Computed values

[HSE06 hybrid DFT] tantalum vanadium germanide Ta2V3Ge (R-3m): energy of formation = -0.3 eV/atom
[PET-OMat-S (machine-learned potential)] intermetallic V3W2 (I4/mmm): energy of formation = -0.1 eV/atom
[SevenNet-0 (machine-learned potential)] barium gold aluminum germanide BaAuAl2Ge (I4mm): energy of formation = -0.6 eV/atom
[RPA@r2SCAN] lithium sodium molybdenum oxide LiNaMoO4 (I-4): energy of formation = -2.1 eV/atom
[SevenNet-l3i5 (machine-learned potential)] strontium silver palladium silicide SrAgPdSi2 (I-4m2): energy of formation = -0.5 eV/atom
[RPA@r2SCAN] cadmium magnesium oxide CdMg2O3 (P-3m1): energy of formation = -2.4 eV/atom
[HSE06 hybrid DFT] ordered GaP0.75Sb0.25 (R3m) (remark: doubtful: it includes the strain energy of another functional's geometry): energy of formation = -0.4 eV/atom
[LAK] HfGeN2O (I4mm) (remark: doubtful: it includes the strain energy of another functional's geometry): energy of formation = -1.4 eV/atom
[HSE06 hybrid DFT] K2ZrCl2I4 (C2/m): energy of formation = -1.6 eV/atom
[DFT-LDA] Sr4Mn4Sn3Ge (I4mm) (remark: not the ground state; doubtful: it includes the strain energy of another functional's geometry): energy of formation = -0.1 eV/atom
[DFT (PBEsol)] KPH2 (Imm2): energy of formation = -0.3 eV/atom
[HSE06 hybrid DFT] intermetallic RuCu3 (Pmmm) (remark: doubtful: it includes the strain energy of another functional's geometry): energy of formation = 0.3 eV/atom